{"compound": "bare Ru(0001)", "system": "reaction HfCp(NMe2)3 → C11H22HfN3* + H* (by C-H scission; HfCp(NMe2)3 = (cyclopentadienyl)tris(dimethylamido)hafnium) at a full inhibitor layer of N,N-dimethylaniline (bound by PhNMe2 → C8H10N* + ½ H2; 1.9 per nm²), 1.57 nm² cell", "method": "r²SCAN+rVV10", "remark": "not checked against measurements", "ETS relative to the separated reactants [eV]": 0.60, "activation barrier relative to the adsorbed state [eV]": 1.47, "change in transition-state energy on inhibition, inhibited minus uninhibited, most favourable site on each surface [eV]": 3.65}
{"compound": "a-HfO2 with an OH site density of 6.7 sites/nm²", "system": "reaction MoCl5 → MoCl4* + Cl* at a full inhibitor layer of bis(dimethylamino)dimethylsilane (bound by SiMe2(NMe2)2 + H* → SiC4H12N* + C2H7N; 1.7 per nm²), cell footprint 1.19 nm²", "method": "rev-vdW-DF2//r²SCAN+rVV10", "remark": "not checked against measurements; a higher saddle may lie on the way; an unconfirmed saddle; one patch of a glass that a learned potential made", "ETS relative to the separated reactants [eV]": -0.12, "activation barrier relative to the adsorbed state [eV]": 0.46, "change in transition-state energy on inhibition, inhibited minus uninhibited, most favourable site on each surface [eV]": 2.04}
{"compound": "bare Mo(110)", "system": "reaction MoOCl4 → MoOCl3* + Cl* at a full inhibitor layer of acetylacetone (enol) (bound by Hacac → C5H7O2* + ½ H2; 3.3 per nm²), 1.54 nm² cell", "method": "optB88-vdW//r²SCAN+rVV10", "remark": "not checked against measurements; an unconfirmed saddle", "ETS relative to the separated reactants [eV]": -0.88}
{"compound": "clean Cu(111)", "system": "reaction HfCl4 → HfCl3* + Cl* at a full inhibitor layer of 1,2,4-triazole (bound by triazole → C2H2N3* + ½ H2; 5.4 per nm²), cell footprint 1.48 nm²", "method": "optB88-vdW//r²SCAN+rVV10", "remark": "not checked against measurements; from a constrained structure, not a true saddle; the inhibitors move aside, over an unknown barrier", "ETS relative to the separated reactants [eV]": -1.28, "activation barrier relative to the adsorbed state [eV]": 0.43, "change in transition-state energy on inhibition, inhibited minus uninhibited, most favourable site on each surface [eV]": -0.57}